Calculated properties

When PtBa<sub>3</sub>Se<sub>2</sub> (Immm) is calculated with r2SCAN+rVV10, the rms atomic displacement of barium per Cartesian direction at 298 K is 0.108 Å, the rms atomic displacement of platinum per Cartesian direction at 298 K is 0.123 Å and the rms atomic displacement of selenium per Cartesian direction at 298 K is 0.107 Å.
We ran r2SCAN on ordered In<sub>0.25</sub>Ga<sub>0.75</sub>N (P3m1) and found that its rms atomic displacement of indium per Cartesian direction at 298 K is 0.069 Å, its rms atomic displacement of gallium per Cartesian direction at 298 K is 0.062 Å and its rms atomic displacement of nitrogen per Cartesian direction at 298 K is 0.068 Å.
When ZrMgTeO<sub>6</sub> (P-31c) is calculated with r2SCAN, the rms atomic displacement of magnesium per Cartesian direction at 298 K is 0.092 Å, the rms atomic displacement of zirconium per Cartesian direction at 298 K is 0.086 Å, the rms atomic displacement of tellurium per Cartesian direction at 298 K is 0.061 Å and the rms atomic displacement of oxygen per Cartesian direction at 298 K is 0.080 Å.
We ran r2SCAN+U on fresnoite-type V<sub>3</sub>Rb<sub>2</sub>O<sub>8</sub> and found that its rms atomic displacement of rubidium per Cartesian direction at 298 K is 0.174 Å, its rms atomic displacement of vanadium per Cartesian direction at 298 K is 0.105 Å and its rms atomic displacement of oxygen per Cartesian direction at 298 K is 0.145 Å.
We ran r2SCAN on NbGaBa<sub>2</sub>O<sub>6</sub> (Fm-3m) and found that its rms atomic displacement of barium per Cartesian direction at 298 K is 0.070 Å, its rms atomic displacement of gallium per Cartesian direction at 298 K is 0.063 Å, its rms atomic displacement of niobium per Cartesian direction at 298 K is 0.054 Å and its rms atomic displacement of oxygen per Cartesian direction at 298 K is 0.076 Å.
We ran r2SCAN on delafossite CuYO<sub>2</sub> (R-3m) and found that its rms atomic displacement of yttrium per Cartesian direction at 298 K is 0.083 Å, its rms atomic displacement of copper per Cartesian direction at 298 K is 0.115 Å and its rms atomic displacement of oxygen per Cartesian direction at 298 K is 0.086 Å.
When LaBaSi<sub>4</sub>N<sub>7</sub> (P6<sub>3</sub>mc) is calculated with r2SCAN, the rms atomic displacement of barium per Cartesian direction at 298 K is 0.079 Å, the rms atomic displacement of lanthanum per Cartesian direction at 298 K is 0.066 Å, the rms atomic displacement of silicon per Cartesian direction at 298 K is 0.061 Å and the rms atomic displacement of nitrogen per Cartesian direction at 298 K is 0.080 Å.
When Nb<sub>3</sub>S<sub>4</sub> (P6<sub>3</sub>/m) is calculated with r2SCAN, the rms atomic displacement of niobium per Cartesian direction at 298 K is 0.073 Å and the rms atomic displacement of sulfur per Cartesian direction at 298 K is 0.075 Å.